DFT results

When a Fe2Co(010) slab in Fmmm (7.9 Å thin film) is calculated with GGA-PBEsol, the average DOS within approximately ±0.2 eV of the Fermi level is 0.928 states/eV per atom, the spin polarisation near the Fermi level is -48.39 % and the largest local magnetic moment (spin contribution) is 2.688 μB.
When a PbGe5(110) slab in C2/m (8.0 Å thin film) is calculated with GGA-PBE, the average DOS within approximately ±0.2 eV of the Fermi level is 0.301 states/eV per atom.
When the (11-20) surface of γ-MoC in P-6m2 (8.7 Å film) is calculated with AM05, the average DOS within approximately ±0.2 eV of the Fermi level is 0.465 states/eV per atom.
When a CoNiCu(11-20) slab in P3m1 (5.0 Å thin film) is calculated with GGA-PBE, the average DOS within approximately ±0.2 eV of the Fermi level is 1.175 states/eV per atom, the spin polarisation near the Fermi level is -71.66 % and the largest local magnetic moment (spin contribution) is 1.882 μB.
We ran GGA-PBE on a Ni2In3(0001) slab in P-3m1 (5.4 Å thin film) and found that its average DOS within approximately ±0.2 eV of the Fermi level is 0.713 states/eV per atom.
We ran GGA-PBE on the (010) surface of Ta3CN2 in Ama2 (4.5 Å film) and found that its average DOS within approximately ±0.2 eV of the Fermi level is 0.905 states/eV per atom.
We ran DFT-LDA on a (10-10) film of NbN (about 8 Å thick) and found that its average DOS within approximately ±0.2 eV of the Fermi level is 0.484 states/eV per atom.
When Fe4Ni in I4/m is calculated with DFT-LDA, the average DOS within approximately ±0.2 eV of the Fermi level is 0.837 states/eV per atom, the spin polarisation near the Fermi level is -54.47 % and the largest local magnetic moment (spin contribution) is 2.603 μB.
When an Au3Bi(100) slab in Pmmn (4.6 Å thin film) is calculated with GGA-PBEsol (remark: doubtful), the average DOS within approximately ±0.2 eV of the Fermi level is 0.329 states/eV per atom.
We ran WC on a NiAl3(010) slab in P2_1/m (8.6 Å thin film) (remark: doubtful) and found that its average DOS within approximately ±0.2 eV of the Fermi level is 0.346 states/eV per atom.
When a C49-TiSi2(100) slab (3.5 Å thin film) is calculated with GGA-PBE, the average DOS within approximately ±0.2 eV of the Fermi level is 1.164 states/eV per atom.
When a nanosheet of MoReSe4 in Pmma (number of layers: 2) is calculated with DFT-LDA, the average DOS within approximately ±0.2 eV of the Fermi level is 0.409 states/eV per atom.
When a (100)-oriented film of WGeSi (≈8-Å-thick layer) is calculated with GGA-PBEsol, the average DOS within approximately ±0.2 eV of the Fermi level is 0.556 states/eV per atom.
We ran GGA-PBEsol on a stage-1 LiC6(10-10) slab (7.5 Å thin film) and found that its average DOS within approximately ±0.2 eV of the Fermi level is 0.303 states/eV per atom.
We ran optB88-vdW on a Ti2AlC MAX phase(11-20) slab in P6_3/mmc (6.1 Å thin film) and found that its average DOS within approximately ±0.2 eV of the Fermi level is 0.716 states/eV per atom.
When FeB-type MnB is calculated with r2SCAN meta-GGA, the average DOS within approximately ±0.2 eV of the Fermi level is 0.209 states/eV per atom, the spin polarisation near the Fermi level is -10.32 % and the largest local magnetic moment (spin contribution) is 2.214 μB.
When a (100)-oriented film of GaSb (roughly 11 Å in thickness, outermost Sb sites occupied by P) is calculated with vdW-DF-cx, the average DOS within approximately ±0.2 eV of the Fermi level is 0.453 states/eV per atom.
We ran DFT-LDA on an ordered NiGe0.5Si0.5(001) slab in P2_1/m (17.3 Å thin film) and found that its average DOS within approximately ±0.2 eV of the Fermi level is 0.366 states/eV per atom.
When a sheet of LaYC2I2 in Cm (2 layers) is calculated with optB88-vdW, the average DOS within approximately ±0.2 eV of the Fermi level is 0.271 states/eV per atom.
We ran r2SCAN meta-GGA on a γ-TiCu(101) slab in P4/nmm (16.6 Å thin film) and found that its average DOS within approximately ±0.2 eV of the Fermi level is 0.713 states/eV per atom.
We ran GGA-PBEsol on GeSb2Te4 in R-3m (remark: doubtful) and found that its average DOS within approximately ±0.2 eV of the Fermi level is 0.324 states/eV per atom.
We ran GGA-PBE on rutile MoO2 in P4_2/mnm and found that its average DOS within approximately ±0.2 eV of the Fermi level is 0.392 states/eV per atom, its spin polarisation near the Fermi level is 38.65 % and its largest local magnetic moment (spin contribution) is 1.606 μB.
We ran GGA-PBEsol on a Ti2CN(10-10) slab in R-3m (4.3 Å thin film) and found that its average DOS within approximately ±0.2 eV of the Fermi level is 0.769 states/eV per atom.
We ran r2SCAN meta-GGA on PaC2 in I4/mmm and found that its average DOS within approximately ±0.2 eV of the Fermi level is 0.755 states/eV per atom and its average vF is 3.949 10⁵ m/s.